Calculated properties

When an O atom (bonded to 4 In; 2.92 Å from the defect) (the lower in coupling of 2 such) at an O vacancy holding two H (charge +2; as one H on metal and a hydroxyl; the missing O was bonded to 3 In; nearest metals In at 1.8 Å, In at 2.2 Å, In at 2.3 Å, In at 3.7 Å and In at 3.7 Å) in amorphous In-Ga-O with In:Ga = 3:1 is calculated with LAK on r2SCAN geometries (remark: such values missed their lab check; a learned potential made the glass), the C_Q(¹⁷O) is 3.15 MHz.

We ran PBE0-D3(BJ) on gaseous [Ag(NH2)]2 and found that its total dipole moment is 0.00 D, its HOMO energy, E_HOMO is -6.02 eV, its theoretical energy difference between the LUMO and the HOMO is 4.32 eV, its zero-point vibrational correction is 133.8 kJ/mol, its S°(298 K) is 347 J/(mol K) and its harmonic ν̃ of the most intense IR band is 620 cm⁻¹.

When the gas-phase dissociative ionization e⁻ + VCl3(NMe2) → VCl3 + NMe2⁺ + 2 e⁻ is calculated with B2GP-PLYP-D3(BJ)//ωB97X-D3(BJ) (remark: not checked against measurements; spin-contaminated; a ground state's spin is unsure; the ion is taken intact, though it has a lower isomer), the thermochemical threshold Eth(0 K) is 11.09 eV.

We ran rev-vdW-DF2 on the reaction Mo(CH2CHCH2)Cp(CO)2* → Mo(CH2CHCH2)Cp(CO)* + CO* on Mo(110) precovered with 2.9 CH2CHCH2 per nm² (A = 1.75 nm²) (remark: this method missed its lab check on clean surfaces' barriers; the layer rearranges into a higher form than its reference, and a lower one may exist; an adsorbed state may be short-lived; the search may have missed a lower arrangement of the layer; only an estimate, as no saddle converged) and found that its Ea from the adsorbed reactant is 0.51 eV.

We ran vdW-DF2 on Pt(MeCp)Me3 adsorbed on bare TiN(100) (molecular adsorption, coverage 0.86 nm⁻²) (remark: partly dissociated, with a bond stretched by over 18%) and found that its length of the shortest adsorbate-to-surface Pt-Ti bond is 2.42 Å.

We ran PW6B95-D3(BJ)//ωB97X-D3(BJ) on the homogeneous gas reaction MoOCl3 + H2O → Mo(OH)2Cl3 (addition route) (remark: not checked against measurements) and found that its ΔH‡ (298 K, doublet path, vs. separated reactants) is 75.0 kJ/mol.

When a Hf atom (bonded to 6 O at 2.05 to 2.23 Å; 2.4 Å from the defect's centre; 5.5 Å into the amorphous HfO2 from the interface) at an O vacancy (charge +2; 6.1 Å into the amorphous HfO2 from the interface) in a stack of monolayer MoS2 capped with amorphous HfO2 is calculated with PBEsol ΔSCF on HSE06+D3(BJ) geometries (remark: atoms' shifts narrowly missed their lab check; one small model of the interface; includes a wider rearrangement of the stack; the frozen core made Hf's shifts 21% too large in test molecules), the Hf 4f binding energy shift relative to the average inside the defect-free amorphous HfO2 is 0.85 eV, the initial-state component of the Hf 4f binding-energy shift, referenced to the average peak position inside the pristine a-HfO2 is 0.91 eV and the core-hole relaxation contribution to the Hf 4f chemical shift vs. the defect-free a-HfO2 interior average is -0.06 eV.

When an arsenic substitutional on silicon in β-Si3N4 (charge 0, spin 1/2, about Cs symmetry, nucleus: N with 2 Si at 1.75 Å and 1 As at 1.85 Å, 1.85 Å from the atom with the most spin) is calculated with HSE06 (remark: this charge is never the stable one), the local p-channel spin population (PAW-sphere projection) is 0.014 electrons.